Relaxed structures from a DFT study of an adatom of N on free-standing monolayer WSi2N4

They can include metastable forms and reference structures, such as a clean host or a free molecule. Learned potentials proposed many of the starting structures, and made any amorphous part.

A slab (N145Si72W36, net moment 3 μB), relaxed in HSE06:
253
Lattice="17.3367 0 0 -8.6683 15.014 0 0 0 23" pbc="T T F"
N 1.444 0.834 6.886
N 4.333 0.834 6.887
N 7.224 0.835 6.886
N 10.114 0.834 6.887
N 13.003 0.834 6.886
N 15.892 0.841 6.865
N 0 3.338 6.884
N 2.889 3.336 6.887
N 5.779 3.336 6.886
N 8.668 3.336 6.886
N 11.558 3.336 6.887
N 14.447 3.338 6.884
N -1.445 5.84 6.882
N 1.445 5.839 6.885
N 4.335 5.838 6.886
N 7.224 5.839 6.886
N 10.112 5.838 6.886
N 13.002 5.839 6.885
N -2.889 8.341 6.882
N 0 8.341 6.882
N 2.89 8.341 6.885
N 5.779 8.342 6.887
N 8.668 8.342 6.887
N 11.557 8.341 6.885
N -4.333 10.843 6.882
N -1.445 10.843 6.882
N 1.444 10.843 6.882
N 4.333 10.842 6.884
N 7.224 10.844 6.886
N 10.114 10.842 6.884
N -5.777 13.345 6.884
N -2.889 13.346 6.885
N 0 13.346 6.885
N 2.888 13.345 6.884
N 5.773 13.343 6.865
N 8.674 13.343 6.865
Si 7.224 14.18 7.34
Si -0.002 1.669 7.377
Si 2.888 1.667 7.38
Si 5.778 1.668 7.379
Si 8.669 1.668 7.379
Si 11.559 1.667 7.38
Si 14.449 1.669 7.377
Si -1.445 4.172 7.376
Si 1.444 4.171 7.378
Si 4.334 4.17 7.379
Si 7.224 4.171 7.379
Si 10.113 4.17 7.379
Si 13.003 4.171 7.378
Si -2.89 6.673 7.376
Si 0 6.673 7.376
Si 2.89 6.673 7.378
Si 5.779 6.673 7.379
Si 8.668 6.673 7.379
Si 11.557 6.673 7.378
Si -4.334 9.175 7.376
Si -1.445 9.175 7.376
Si 1.444 9.175 7.376
Si 4.334 9.175 7.378
Si 7.224 9.177 7.38
Si 10.113 9.175 7.378
Si -5.778 11.677 7.376
Si -2.889 11.677 7.376
Si 0 11.677 7.376
Si 2.888 11.677 7.376
Si 5.778 11.679 7.377
Si 8.67 11.679 7.377
Si -7.224 14.178 7.377
Si -4.334 14.18 7.378
Si -1.445 14.18 7.378
Si 1.445 14.18 7.378
Si 4.335 14.178 7.377
N -0.004 1.674 9.111
N 2.886 1.666 9.115
N 5.778 1.668 9.113
N 8.669 1.668 9.113
N 11.561 1.666 9.115
N 14.451 1.674 9.111
N -1.445 4.176 9.11
N 1.444 4.171 9.113
N 4.334 4.17 9.113
N 7.224 4.171 9.113
N 10.113 4.17 9.113
N 13.003 4.171 9.113
N -2.889 6.675 9.11
N 0 6.675 9.11
N 2.889 6.673 9.111
N 5.779 6.674 9.113
N 8.668 6.674 9.113
N 11.558 6.673 9.111
N -4.333 9.174 9.11
N -1.445 9.175 9.109
N 1.443 9.174 9.11
N 4.334 9.175 9.113
N 7.224 9.179 9.115
N 10.113 9.175 9.113
N -5.775 11.675 9.11
N -2.888 11.677 9.11
N -0.002 11.677 9.11
N 2.885 11.675 9.11
N 5.772 11.678 9.111
N 8.675 11.678 9.111
N -7.221 14.174 9.111
N -4.334 14.179 9.113
N -1.445 14.18 9.111
N 1.445 14.179 9.113
N 4.331 14.174 9.111
N 7.224 14.18 9.064
W 7.224 12.535 10.344
W 5.799 15.002 10.344
W 8.648 15.002 10.344
W 5.779 0 10.353
W 8.668 0 10.353
W -1.445 2.509 10.351
W 1.44 2.503 10.354
W 4.331 2.501 10.355
W 7.224 2.502 10.354
W 10.116 2.501 10.355
W 13.007 2.503 10.354
W -2.889 5.008 10.352
W 0 5.008 10.352
W 2.889 5.005 10.353
W 5.779 5.005 10.354
W 8.669 5.005 10.354
W 11.558 5.005 10.353
W -4.333 7.507 10.352
W -1.445 7.508 10.352
W 1.444 7.507 10.352
W 4.334 7.507 10.353
W 7.224 7.511 10.355
W 10.113 7.507 10.353
W -5.776 10.008 10.352
W -2.888 10.009 10.352
W -0.001 10.009 10.352
W 2.887 10.008 10.352
W 5.775 10.013 10.354
W 8.672 10.013 10.354
W -7.218 12.508 10.351
W -4.332 12.51 10.352
W -1.445 12.511 10.352
W 1.442 12.51 10.352
W 4.328 12.508 10.351
W -5.781 15.009 10.354
W 2.891 15.009 10.354
N 7.224 14.18 11.485
N -0.013 1.663 11.592
N 2.884 1.665 11.594
N 5.778 1.667 11.595
N 8.669 1.667 11.595
N 11.563 1.665 11.594
N 14.46 1.663 11.592
N -1.445 4.176 11.591
N 1.444 4.172 11.591
N 4.333 4.17 11.595
N 7.224 4.171 11.596
N 10.114 4.17 11.595
N 13.003 4.172 11.591
N -2.889 6.674 11.594
N 0 6.674 11.594
N 2.889 6.673 11.594
N 5.779 6.674 11.595
N 8.668 6.674 11.595
N 11.558 6.673 11.594
N -4.333 9.175 11.594
N -1.445 9.175 11.594
N 1.443 9.175 11.594
N 4.332 9.175 11.591
N 7.224 9.182 11.594
N 10.115 9.175 11.591
N -5.774 11.675 11.59
N -2.888 11.677 11.594
N -0.001 11.677 11.594
N 2.885 11.675 11.59
N 5.777 11.691 11.592
N 8.671 11.691 11.592
N -7.234 14.171 11.592
N -4.333 14.179 11.591
N -1.445 14.18 11.594
N 1.443 14.179 11.591
N 4.345 14.171 11.592
Si -0.013 1.649 13.326
Si 14.46 1.649 13.326
Si 2.883 1.665 13.33
Si 5.777 1.667 13.33
Si 8.67 1.667 13.33
Si 11.564 1.665 13.33
Si -1.445 4.166 13.327
Si 1.441 4.166 13.327
Si 4.332 4.169 13.33
Si 7.224 4.171 13.331
Si 10.115 4.169 13.33
Si 13.006 4.166 13.327
Si -2.889 6.671 13.329
Si 0 6.671 13.329
Si 2.889 6.673 13.329
Si 5.779 6.675 13.33
Si 8.668 6.675 13.33
Si 11.558 6.673 13.329
Si -4.335 9.176 13.329
Si -1.445 9.175 13.329
Si 1.446 9.176 13.329
Si 4.336 9.18 13.327
Si 7.224 9.182 13.33
Si 10.111 9.18 13.327
Si -5.783 11.68 13.327
Si -2.891 11.678 13.329
Si 0.001 11.678 13.329
Si 2.894 11.68 13.327
Si 5.789 11.698 13.326
Si 8.658 11.698 13.326
Si -7.247 14.179 13.326
Si -4.34 14.179 13.327
Si -1.445 14.18 13.329
Si 1.45 14.179 13.327
Si 4.357 14.179 13.326
N 1.438 0.83 13.82
N 4.331 0.833 13.819
N 7.224 0.834 13.821
N 10.116 0.833 13.819
N 13.009 0.83 13.821
N -0.001 3.329 13.809
N 2.887 3.334 13.819
N 5.778 3.336 13.822
N 8.669 3.336 13.822
N 11.56 3.334 13.819
N 14.448 3.329 13.809
N -1.445 5.836 13.819
N 1.444 5.837 13.819
N 4.334 5.839 13.821
N 7.224 5.839 13.822
N 10.113 5.839 13.821
N 13.003 5.837 13.819
N -2.89 8.341 13.82
N 0 8.341 13.82
N 2.891 8.342 13.819
N 5.78 8.344 13.819
N 8.667 8.344 13.819
N 11.556 8.342 13.819
N -4.336 10.845 13.819
N -1.445 10.844 13.82
N 1.447 10.845 13.819
N 4.34 10.847 13.809
N 10.107 10.847 13.809
N 7.224 10.851 13.82
N -5.785 13.349 13.809
N -2.891 13.347 13.819
N 0.002 13.347 13.819
N 2.896 13.349 13.809
N 15.892 0.851 13.887
N 5.764 13.337 13.887
N 8.683 13.337 13.887
Si 7.223 14.18 14.355
N 7.225 14.183 16.135

A slab (N145Si72W36, charge -2, net moment 1 μB), relaxed in HSE06:
253
Lattice="17.3367 0 0 -8.6683 15.014 0 0 0 23" pbc="T T F"
N 1.434 0.836 7.842
N 4.322 0.835 7.816
N 7.219 0.833 7.798
N 10.115 0.834 7.802
N 13.009 0.835 7.824
N -0.004 3.326 7.842
N 2.88 3.331 7.817
N 5.772 3.333 7.793
N 8.666 3.333 7.785
N 11.56 3.334 7.798
N 14.45 3.33 7.828
N -1.445 5.828 7.82
N 1.44 5.828 7.816
N 4.328 5.834 7.793
N 7.22 5.837 7.78
N 10.114 5.838 7.781
N 13.006 5.835 7.798
N -2.888 8.338 7.804
N -0.001 8.335 7.809
N 2.886 8.338 7.798
N 5.775 8.341 7.785
N 8.668 8.342 7.781
N 11.56 8.343 7.786
N -4.337 10.846 7.804
N -1.446 10.843 7.807
N 1.445 10.843 7.805
N 4.335 10.846 7.802
N 7.223 10.847 7.798
N 10.111 10.849 7.798
N -2.896 13.348 7.809
N 0 13.346 7.805
N 2.894 13.349 7.813
N -5.788 13.351 7.82
N 5.783 13.351 7.824
N 8.664 13.352 7.829
N 15.892 0.834 7.851
Si 2.88 1.668 8.34
Si 5.772 1.667 8.31
Si 8.666 1.667 8.302
Si 11.56 1.668 8.316
Si -1.446 4.163 8.348
Si 1.439 4.163 8.34
Si 4.328 4.167 8.308
Si 7.219 4.168 8.293
Si 10.112 4.169 8.293
Si 13.004 4.168 8.316
Si -2.889 6.668 8.317
Si -0.002 6.666 8.325
Si 2.885 6.668 8.31
Si 5.774 6.671 8.293
Si 8.666 6.672 8.286
Si 11.559 6.673 8.294
Si -4.334 9.175 8.307
Si -1.445 9.173 8.315
Si 1.443 9.173 8.313
Si 4.332 9.174 8.302
Si 7.221 9.175 8.293
Si 10.113 9.176 8.294
Si -5.782 11.681 8.317
Si -2.892 11.679 8.315
Si 0 11.678 8.314
Si 2.891 11.679 8.315
Si 5.78 11.68 8.317
Si 8.667 11.68 8.316
Si -7.23 14.183 8.347
Si -4.341 14.182 8.325
Si -1.448 14.18 8.312
Si 1.446 14.181 8.315
Si 4.338 14.182 8.332
Si -0.005 1.665 8.372
Si 14.449 1.667 8.354
Si 7.223 14.182 8.354
N 5.774 1.668 10.035
N 8.664 1.665 10.028
N 11.562 1.667 10.042
N 4.326 4.166 10.033
N 7.219 4.166 10.018
N 10.108 4.17 10.017
N 13.002 4.169 10.04
N -2.886 6.671 10.043
N 2.886 6.668 10.035
N 5.773 6.672 10.018
N 8.663 6.67 10.011
N 11.56 6.676 10.019
N -4.333 9.176 10.033
N -1.442 9.173 10.041
N 1.444 9.176 10.039
N 4.329 9.174 10.028
N 7.22 9.17 10.018
N 10.117 9.176 10.019
N -5.779 11.681 10.043
N -2.89 11.681 10.041
N 0 11.678 10.04
N 2.893 11.679 10.042
N 5.781 11.682 10.042
N 8.666 11.678 10.041
N -1.444 14.178 10.038
N 1.449 14.182 10.041
N -0.012 1.662 10.102
N 2.873 1.668 10.066
N 14.45 1.668 10.082
N -1.442 4.157 10.074
N 1.437 4.156 10.066
N -0.003 6.665 10.051
N -7.234 14.189 10.073
N -4.343 14.181 10.05
N 4.342 14.185 10.059
N 7.225 14.183 10.082
W 2.886 0.002 11.305
W 5.778 0.001 11.282
W 8.668 0.001 11.277
W 11.558 0.002 11.288
W 14.446 -0.001 11.325
W 17.33 -0.001 11.343
W 1.431 2.494 11.339
W 4.332 2.503 11.282
W 7.221 2.503 11.266
W 10.107 2.505 11.267
W 12.995 2.507 11.296
W 15.887 2.497 11.343
W 0 5.001 11.305
W 2.889 5.003 11.282
W 5.777 5.004 11.262
W 8.662 5.004 11.254
W 11.547 5.01 11.258
W 14.445 5.005 11.293
W -4.335 7.507 11.272
W -1.445 7.506 11.286
W 1.445 7.506 11.282
W 4.333 7.505 11.266
W 7.22 7.502 11.255
W 10.109 7.505 11.253
W -5.779 10.008 11.272
W -2.889 10.01 11.279
W 0.001 10.01 11.281
W 2.89 10.009 11.277
W 5.778 10.003 11.268
W 8.668 9.997 11.258
W -4.335 12.512 11.286
W -1.444 12.513 11.281
W 1.447 12.513 11.282
W 4.336 12.511 11.288
W 7.224 12.503 11.296
W 10.112 12.51 11.293
N 2.912 1.673 12.537
N 5.787 1.675 12.514
N 8.663 1.673 12.509
N 11.54 1.676 12.519
N 1.461 4.187 12.537
N 4.342 4.176 12.513
N 7.224 4.172 12.5
N 10.1 4.18 12.498
N 12.966 4.196 12.505
N -2.895 6.68 12.524
N 0.002 6.68 12.53
N 2.898 6.676 12.514
N 5.781 6.673 12.501
N 8.662 6.67 12.493
N 11.546 6.677 12.499
N -4.338 9.173 12.515
N -1.442 9.177 12.522
N 1.448 9.179 12.52
N 4.335 9.169 12.51
N 7.225 9.159 12.498
N 10.111 9.163 12.499
N 8.672 11.634 12.505
N -5.776 11.669 12.524
N -2.886 11.679 12.522
N 0 11.678 12.521
N 2.892 11.674 12.523
N 5.777 11.658 12.519
N -4.328 14.179 12.53
N -1.44 14.181 12.52
N 1.444 14.184 12.523
N 4.326 14.176 12.538
N -0.038 1.646 12.636
N 14.426 1.678 12.574
N -1.445 4.18 12.554
N -7.215 14.175 12.554
N 7.221 14.157 12.574
Si 5.792 1.67 14.244
Si 8.663 1.672 14.239
Si 11.529 1.681 14.248
Si 4.346 4.177 14.244
Si 7.222 4.173 14.229
Si 10.096 4.18 14.227
Si 12.948 4.253 14.231
Si 2.898 6.683 14.244
Si 5.78 6.671 14.229
Si 8.663 6.67 14.221
Si 11.542 6.695 14.227
Si -4.327 9.179 14.245
Si 1.449 9.181 14.25
Si 4.335 9.169 14.239
Si 7.223 9.156 14.227
Si 10.125 9.151 14.227
Si 5.775 11.646 14.249
Si 8.713 11.588 14.231
Si -1.437 14.181 14.25
Si 2.92 1.679 14.271
Si 14.333 1.827 14.314
Si -1.431 4.172 14.302
Si 1.469 4.192 14.271
Si -2.885 6.684 14.256
Si 0.007 6.681 14.263
Si -1.438 9.181 14.252
Si -5.767 11.675 14.257
Si -2.881 11.68 14.252
Si 0.006 11.681 14.251
Si 2.896 11.682 14.254
Si 7.305 14.002 14.314
Si -7.215 14.191 14.302
Si -4.323 14.182 14.263
Si 1.452 14.183 14.254
Si 4.352 14.19 14.269
Si -0.045 1.642 14.456
N 7.232 0.835 14.75
N 5.791 3.341 14.744
N 8.661 3.342 14.738
N 11.53 3.36 14.736
N 14.358 3.508 14.741
N 4.344 5.847 14.744
N 7.223 5.839 14.733
N 10.103 5.847 14.73
N 12.973 5.901 14.748
N 5.779 8.332 14.738
N 8.671 8.329 14.73
N 11.562 8.344 14.742
N 7.23 10.808 14.736
N 10.152 10.787 14.748
N 8.773 13.182 14.742
N 4.372 0.836 14.759
N 10.095 0.839 14.754
N 12.949 0.849 14.762
N 1.538 0.851 14.793
N 0.061 3.409 14.793
N 2.922 3.355 14.759
N -1.439 5.868 14.768
N 1.466 5.87 14.76
N 2.895 8.347 14.75
N -2.884 8.354 14.755
N 0.007 8.355 14.758
N -4.32 10.841 14.755
N -1.436 10.848 14.756
N 1.45 10.848 14.756
N 4.329 10.825 14.754
N -5.75 13.336 14.768
N -2.874 13.345 14.758
N 0.007 13.348 14.756
N 2.894 13.348 14.76
N 5.765 13.292 14.762
N 16.401 0.296 15.22
N 15.68 1.543 15.218

A slab (N145Si72W36, charge -2, net moment 1 μB), relaxed in HSE06:
253
Lattice="17.3367 0 0 -8.6683 15.014 0 0 0 23" pbc="T T F"
N 1.444 0.833 6.806
N 4.333 0.833 6.807
N 7.223 0.833 6.806
N 10.113 0.833 6.807
N 13.002 0.833 6.806
N 15.892 0.84 6.784
N 0 3.337 6.804
N 2.889 3.335 6.807
N 5.778 3.335 6.806
N 8.668 3.335 6.806
N 11.558 3.335 6.806
N 14.447 3.337 6.804
N -1.445 5.838 6.805
N 1.444 5.838 6.805
N 4.334 5.837 6.805
N 7.223 5.837 6.805
N 10.113 5.837 6.805
N 13.002 5.838 6.805
N -2.89 8.34 6.805
N 0 8.34 6.805
N 2.889 8.34 6.805
N 5.779 8.34 6.805
N 8.668 8.34 6.805
N 11.558 8.34 6.805
N -4.334 10.842 6.805
N -1.445 10.843 6.806
N 1.444 10.842 6.805
N 4.333 10.841 6.803
N 7.223 10.842 6.804
N 10.114 10.841 6.803
N -5.778 13.344 6.805
N -2.89 13.345 6.807
N 0 13.345 6.807
N 2.888 13.344 6.804
N 5.773 13.342 6.784
N 8.674 13.342 6.784
Si -0.003 1.665 7.318
Si 2.886 1.665 7.318
Si 5.777 1.666 7.314
Si 8.67 1.666 7.314
Si 11.561 1.665 7.317
Si 14.45 1.665 7.317
Si -1.445 4.167 7.315
Si 1.442 4.168 7.315
Si 4.332 4.168 7.313
Si 7.223 4.169 7.312
Si 10.114 4.168 7.313
Si 13.004 4.168 7.314
Si -2.889 6.671 7.312
Si 0 6.671 7.313
Si 2.889 6.672 7.312
Si 5.778 6.673 7.312
Si 8.668 6.673 7.312
Si 11.558 6.672 7.312
Si -4.335 9.175 7.312
Si -1.445 9.174 7.312
Si 1.445 9.175 7.313
Si 4.334 9.177 7.314
Si 7.223 9.178 7.315
Si 10.112 9.177 7.313
Si -5.781 11.678 7.315
Si -2.891 11.677 7.313
Si 0.001 11.677 7.313
Si 2.891 11.678 7.315
Si 5.779 11.68 7.316
Si 8.668 11.68 7.316
Si -7.227 14.178 7.318
Si -4.337 14.178 7.316
Si -1.445 14.178 7.314
Si 1.447 14.178 7.316
Si 4.337 14.178 7.318
Si 7.223 14.179 7.28
N -0.004 1.669 9.04
N 2.888 1.666 9.044
N 5.778 1.666 9.041
N 8.669 1.666 9.041
N 11.558 1.666 9.043
N 14.45 1.669 9.04
N -1.445 4.17 9.041
N 1.443 4.168 9.041
N 4.333 4.169 9.04
N 7.223 4.169 9.039
N 10.113 4.169 9.04
N 13.003 4.168 9.04
N -2.889 6.672 9.04
N 0 6.672 9.04
N 2.889 6.672 9.039
N 5.779 6.672 9.039
N 8.668 6.672 9.039
N 11.558 6.672 9.039
N -4.334 9.174 9.04
N -1.445 9.174 9.04
N 1.444 9.174 9.04
N 4.334 9.176 9.04
N 7.223 9.174 9.041
N 10.112 9.175 9.04
N -5.779 11.677 9.041
N -2.89 11.676 9.041
N 0 11.676 9.041
N 2.889 11.677 9.041
N 5.776 11.679 9.038
N 8.671 11.679 9.038
N -7.225 14.175 9.04
N -4.337 14.179 9.042
N -1.445 14.178 9.041
N 1.447 14.179 9.042
N 4.335 14.175 9.04
N 7.223 14.18 8.993
W 1.44 2.496 10.288
W 4.331 2.5 10.285
W 7.223 2.5 10.283
W 10.115 2.5 10.284
W 13.006 2.497 10.287
W 15.892 2.497 10.288
W -2.889 5.002 10.284
W -0.001 5.002 10.284
W 2.888 5.003 10.283
W 5.778 5.004 10.283
W 8.668 5.004 10.282
W 11.559 5.003 10.282
W -4.335 7.506 10.283
W -1.445 7.506 10.283
W 1.445 7.506 10.283
W 4.334 7.508 10.282
W 7.223 7.508 10.283
W 10.112 7.508 10.282
W -5.781 10.01 10.284
W -2.89 10.009 10.284
W 0 10.009 10.284
W 2.891 10.01 10.284
W 5.781 10.014 10.286
W 8.666 10.014 10.285
W -4.337 12.511 10.285
W -1.445 12.511 10.284
W 1.447 12.511 10.285
W 4.339 12.513 10.288
W 7.223 12.541 10.276
W 10.108 12.513 10.288
W -5.787 15.011 10.29
W -2.892 15.012 10.284
W 0.002 15.012 10.284
W 2.897 15.012 10.289
W 5.806 14.998 10.279
W 8.641 14.997 10.279
N 7.223 14.178 11.439
N -0.011 1.657 11.535
N 2.888 1.667 11.528
N 5.779 1.667 11.525
N 8.668 1.667 11.525
N 11.558 1.667 11.527
N 14.457 1.657 11.534
N -1.445 4.172 11.525
N 1.446 4.171 11.525
N 4.334 4.17 11.524
N 7.223 4.169 11.524
N 10.113 4.17 11.524
N 13.001 4.171 11.524
N -2.89 6.673 11.525
N 0 6.673 11.525
N 2.89 6.672 11.524
N 5.778 6.672 11.524
N 8.668 6.672 11.524
N 11.557 6.672 11.524
N -4.334 9.174 11.525
N -1.445 9.174 11.526
N 1.444 9.174 11.525
N 4.334 9.173 11.524
N 7.223 9.175 11.525
N 10.113 9.173 11.524
N -5.778 11.675 11.526
N -2.889 11.676 11.526
N 0 11.676 11.526
N 2.888 11.675 11.526
N 5.785 11.69 11.532
N 8.662 11.689 11.531
N -7.242 14.174 11.538
N -4.334 14.179 11.526
N -1.445 14.179 11.525
N 1.444 14.179 11.526
N 4.352 14.174 11.537
Si -0.031 1.63 13.278
Si 14.476 1.63 13.276
Si 2.872 1.657 13.262
Si 5.773 1.664 13.258
Si 8.673 1.664 13.258
Si 11.574 1.657 13.262
Si -1.445 4.157 13.263
Si 1.436 4.161 13.258
Si 4.329 4.167 13.257
Si 7.223 4.169 13.256
Si 10.118 4.167 13.257
Si 13.01 4.161 13.257
Si -2.889 6.669 13.258
Si -0.001 6.669 13.258
Si 2.889 6.674 13.257
Si 5.778 6.677 13.256
Si 8.668 6.677 13.256
Si 11.558 6.673 13.257
Si -4.338 9.178 13.258
Si -1.445 9.175 13.258
Si 1.449 9.178 13.258
Si 4.34 9.189 13.257
Si 7.223 9.192 13.26
Si 10.107 9.188 13.257
Si -5.794 11.684 13.263
Si -2.894 11.678 13.259
Si 0.005 11.679 13.259
Si 2.904 11.685 13.263
Si 5.802 11.73 13.274
Si 8.646 11.727 13.273
Si -7.284 14.168 13.284
Si -4.35 14.176 13.259
Si -1.445 14.177 13.258
Si 1.461 14.176 13.259
Si 4.396 14.168 13.283
N 0.001 3.333 13.748
N 14.445 3.333 13.747
N 4.342 10.846 13.747
N 10.105 10.845 13.746
N -5.786 13.348 13.75
N 2.898 13.349 13.749
N 1.439 0.831 13.759
N 4.331 0.833 13.756
N 7.223 0.834 13.756
N 10.115 0.833 13.755
N 13.007 0.831 13.759
N 15.89 0.859 13.849
N 2.888 3.334 13.755
N 5.778 3.335 13.755
N 8.668 3.335 13.755
N 11.558 3.334 13.754
N -1.445 5.837 13.756
N 1.446 5.838 13.755
N 4.334 5.838 13.755
N 7.223 5.838 13.755
N 10.112 5.838 13.755
N 13.001 5.837 13.755
N -2.891 8.341 13.756
N 0.001 8.341 13.756
N 2.892 8.342 13.755
N 5.78 8.342 13.754
N 8.667 8.341 13.754
N 11.555 8.341 13.755
N -4.337 10.844 13.756
N -1.445 10.844 13.757
N 1.448 10.844 13.756
N 7.223 10.845 13.76
N -2.892 13.346 13.756
N 0.002 13.347 13.756
N 5.779 13.337 13.855
N 8.671 13.333 13.854
Si 7.231 14.215 14.566
N 7.258 14.376 16.216

A slab (N145Si72W36, charge +1, net moment 2 μB), relaxed in rev-vdW-DF2:
253
Lattice="17.4433 0 0 -8.7216 15.1063 0 0 0 23" pbc="T T F"
N 1.454 0.839 7.265
N 4.361 0.84 7.268
N 7.268 0.84 7.268
N 10.175 0.84 7.268
N 13.082 0.839 7.265
N 15.99 0.839 7.265
N 0 3.358 7.265
N 2.907 3.357 7.267
N 5.814 3.357 7.268
N 8.722 3.357 7.268
N 11.629 3.357 7.267
N 14.536 3.358 7.265
N -1.454 5.876 7.266
N 1.454 5.874 7.268
N 4.361 5.875 7.268
N 7.268 5.875 7.267
N 10.175 5.875 7.268
N 13.082 5.874 7.268
N -2.907 8.393 7.267
N 0 8.393 7.267
N 2.908 8.392 7.268
N 5.815 8.392 7.268
N 8.721 8.392 7.268
N 11.628 8.392 7.268
N -4.361 10.91 7.267
N -1.454 10.91 7.267
N 1.454 10.91 7.267
N 4.361 10.91 7.269
N 7.268 10.91 7.268
N 10.175 10.91 7.269
N -5.814 13.427 7.266
N -2.907 13.428 7.267
N 0 13.428 7.267
N 2.906 13.427 7.266
N 5.814 13.427 7.265
N 8.722 13.427 7.265
Si 0.001 1.679 7.75
Si 14.535 1.679 7.75
Si 7.268 14.266 7.75
Si 2.908 1.679 7.756
Si 5.815 1.679 7.758
Si 8.721 1.679 7.758
Si 11.628 1.679 7.756
Si -1.454 4.198 7.751
Si 1.455 4.197 7.756
Si 4.362 4.197 7.758
Si 7.268 4.197 7.758
Si 10.174 4.197 7.758
Si 13.081 4.197 7.756
Si -2.907 6.715 7.757
Si 0 6.715 7.757
Si 2.908 6.714 7.758
Si 5.815 6.714 7.758
Si 8.721 6.714 7.758
Si 11.628 6.714 7.758
Si -4.361 9.232 7.758
Si -1.454 9.232 7.757
Si 1.454 9.232 7.758
Si 4.361 9.231 7.758
Si 7.268 9.231 7.758
Si 10.175 9.231 7.758
Si -5.814 11.749 7.757
Si -2.907 11.749 7.757
Si 0 11.749 7.757
Si 2.907 11.749 7.757
Si 5.814 11.748 7.756
Si 8.722 11.748 7.756
Si -7.267 14.266 7.751
Si -4.36 14.267 7.757
Si -1.454 14.267 7.758
Si 1.453 14.267 7.757
Si 4.359 14.266 7.751
N 0.002 1.68 9.499
N 2.905 1.681 9.505
N 5.814 1.679 9.505
N 8.722 1.679 9.505
N 11.631 1.681 9.505
N 14.534 1.68 9.499
N -1.454 4.197 9.5
N 1.455 4.194 9.505
N 4.361 4.196 9.505
N 7.268 4.197 9.505
N 10.176 4.196 9.505
N 13.081 4.194 9.505
N -2.908 6.713 9.504
N 0 6.713 9.504
N 2.908 6.713 9.505
N 5.815 6.714 9.505
N 8.721 6.714 9.505
N 11.628 6.713 9.505
N -4.361 9.231 9.505
N -1.454 9.231 9.504
N 1.454 9.231 9.505
N 4.362 9.232 9.505
N 7.268 9.232 9.505
N 10.174 9.232 9.505
N -5.815 11.75 9.504
N -2.908 11.75 9.504
N 0 11.75 9.504
N 2.908 11.75 9.504
N 5.818 11.75 9.505
N 8.718 11.75 9.505
N -7.267 14.267 9.5
N -4.361 14.268 9.504
N -1.454 14.268 9.504
N 1.454 14.268 9.504
N 4.36 14.267 9.5
N 7.268 14.264 9.5
W -1.454 2.522 10.744
W -8.718 15.105 10.744
W 5.811 15.105 10.744
W 2.908 0.001 10.756
W 5.815 0 10.757
W 8.721 0 10.757
W 11.628 0.001 10.756
W 1.455 2.519 10.759
W 4.362 2.518 10.758
W 7.268 2.518 10.758
W 10.174 2.518 10.758
W 13.081 2.519 10.759
W -2.908 5.036 10.756
W 0.001 5.036 10.756
W 2.908 5.036 10.758
W 5.815 5.036 10.758
W 8.721 5.036 10.758
W 11.628 5.036 10.758
W -4.361 7.553 10.757
W -1.454 7.553 10.757
W 1.454 7.553 10.757
W 4.361 7.553 10.758
W 7.268 7.553 10.758
W 10.175 7.553 10.758
W -5.815 10.071 10.757
W -2.907 10.071 10.757
W 0 10.071 10.757
W 2.907 10.071 10.757
W 5.814 10.07 10.758
W 8.722 10.07 10.758
W -7.268 12.587 10.756
W -4.361 12.589 10.757
W -1.454 12.589 10.757
W 1.454 12.589 10.757
W 4.361 12.587 10.756
W 7.268 12.587 10.759
N -0.026 1.664 12.007
N 2.908 1.677 12.012
N 5.815 1.679 12.011
N 8.722 1.679 12.011
N 11.628 1.677 12.012
N 14.562 1.664 12.008
N -1.454 4.192 12.006
N 1.453 4.198 12.012
N 4.361 4.197 12.011
N 7.268 4.196 12.011
N 10.175 4.197 12.011
N 13.083 4.198 12.012
N -2.907 6.713 12.01
N 0 6.713 12.01
N 2.907 6.714 12.011
N 5.815 6.714 12.011
N 8.721 6.714 12.011
N 11.629 6.714 12.011
N -4.361 9.232 12.01
N -1.454 9.231 12.009
N 1.454 9.232 12.01
N 4.361 9.232 12.011
N 7.268 9.231 12.011
N 10.175 9.232 12.011
N -5.816 11.75 12.01
N -2.908 11.75 12.009
N 0 11.75 12.009
N 2.908 11.75 12.01
N 5.813 11.749 12.012
N 8.723 11.749 12.012
N -7.271 14.269 12.006
N -4.362 14.268 12.01
N -1.454 14.267 12.01
N 1.455 14.268 12.01
N 4.364 14.269 12.006
N 7.268 14.298 12.008
Si 0.095 1.733 13.706
Si 14.441 1.733 13.706
Si -1.454 4.209 13.744
Si 7.268 14.157 13.706
Si -7.257 14.26 13.744
Si 4.349 14.261 13.744
Si 2.932 1.684 13.755
Si 5.82 1.68 13.755
Si 8.716 1.68 13.755
Si 11.604 1.684 13.755
Si 1.47 4.215 13.755
Si 4.368 4.2 13.756
Si 7.268 4.198 13.756
Si 10.168 4.2 13.756
Si 13.065 4.215 13.755
Si -2.908 6.72 13.754
Si 0.001 6.72 13.754
Si 2.911 6.719 13.755
Si 5.816 6.713 13.756
Si 8.72 6.713 13.756
Si 11.625 6.719 13.755
Si -4.36 9.232 13.755
Si -1.454 9.234 13.754
Si 1.453 9.232 13.755
Si 4.359 9.226 13.755
Si 7.268 9.223 13.756
Si 10.177 9.226 13.755
Si -5.81 11.746 13.754
Si -2.906 11.748 13.754
Si -0.002 11.748 13.754
Si 2.903 11.745 13.754
Si 5.806 11.725 13.755
Si 8.73 11.725 13.755
Si -4.355 14.265 13.754
Si -1.454 14.266 13.755
Si 1.448 14.265 13.754
N 7.268 0.838 14.249
N 5.816 3.357 14.249
N 8.72 3.357 14.249
N -1.454 5.875 14.247
N 4.361 5.876 14.249
N 7.268 5.875 14.249
N 10.175 5.876 14.249
N -2.906 8.394 14.248
N -0.001 8.394 14.248
N 2.906 8.393 14.249
N 5.814 8.391 14.249
N 8.723 8.391 14.249
N 11.63 8.393 14.249
N -4.359 10.91 14.248
N -1.454 10.91 14.247
N 1.452 10.91 14.248
N -5.814 13.428 14.247
N -2.906 13.427 14.248
N -0.001 13.427 14.248
N 2.907 13.428 14.247
N 5.809 13.418 14.25
N 8.727 13.419 14.25
N 1.464 0.839 14.25
N 4.368 0.837 14.251
N 10.168 0.837 14.251
N 13.072 0.839 14.25
N 15.99 0.839 14.349
N 0.005 3.366 14.251
N 2.911 3.359 14.25
N 11.625 3.359 14.25
N 14.531 3.366 14.251
N 1.455 5.882 14.252
N 13.081 5.882 14.252
N 4.355 10.905 14.252
N 7.268 10.906 14.251
N 10.181 10.905 14.252
N 15.99 0.842 15.735
